When KAc4AsTe4 (R-3m) is calculated with r²SCAN, the net spin moment is 0.00 Bohr magnetons per atom.

We ran r²SCAN on Pd2PtSn3 (P63/mcm) and found that its average volume per atom is 20.2 Å3/atom.

When Bi$_2$MgO$_6$Zr (#146) is calculated with r²SCAN, the average volume per atom is 13.7 Å3/atom.

When rock-salt lanthanum monophosphide(100) surface is calculated with GGA-PBE, the E$_{surf}$ is 0.59 J/m^2.

We ran r²SCAN on LiBeN (P4/nmm) and found that its G-modulus is 89 GPa and its Young modulus is 219 GPa.

When CN–Si$_2$Ge$_1$–CN (ε = +2%, n$_e$ = 2×10¹³ cm⁻²) is calculated with VASP (PBE, rigid bands), the Stark shift of the band gap is -101 meV and the t$_{CET}$ is 1.78 nm.

When strontium magnesium tetrafluoride (#36) is calculated with PET-MAD corrected by r2SCAN, by classical dynamics (remark: an upper limit), the log₁₀ D*_F (800 K, perfect crystal, MD with DFT-corrected potential, value or upper limit) is -8.56 cm²/s and the log₁₀ σ_F (ionic, 800 K, perfect crystal, value or upper limit) is -3.52 log₁₀ of S/cm.

We ran r²SCAN on ZnAl8As9 (Imm2) and found that its crystallographic density D$_x$ is 3.86 g/cc, its energy relative to competing phases is 33 meV per atom, its atomization energy per atom is 3.66 eV per atom and its DOS at the Fermi level is 0.18 per eV per atom.

When YAuTe (F-43m) is calculated with r2SCAN+rVV10, the calculated E$_{gap}$ is 0.70 eV.

We ran Quantum ESPRESSO (PBE, charged gate) on H|Si1Ge1|H at −1.5% strain with 24.5×10¹² holes per cm² and found that its Stark shift of the band gap is -66 meV.

We ran GGA-PBEsol on C$_2$Os$_3$Re$_2$Ti (#187) and found that its enthalpy of formation is -0.14 eV per atom.

When the (0001) surface of CsHf3ZrN5 (P63mc) (another cut) is calculated with r2SCAN+rVV10, the E$_{surf}$ is 1.40 J/m^2.

We ran r²SCAN on Pd$_2$Zr(103) surface (#139) and found that its E$_{surf}$ is 1.83 J/m^2.

We ran r2SCAN+rVV10 on LiRuSc$_2$(111) surface (#225) and found that its WF is 2.90 eV.

When Ge incorporated in Si(001) at ε = +1.5% under Sb exposure with Δμ(Sb) = −0.48 eV is calculated with our DFT code (LDA), the γ is 0.930 J/m^2, the surface-clearing potential is -0.933 eV, the average surface stress is 0.198 N/m and the distance to the nearest phase boundary is 0.45 eV.

When CuGeSc (#189) is calculated with r²SCAN, the enthalpy of formation is -0.71 eV per atom.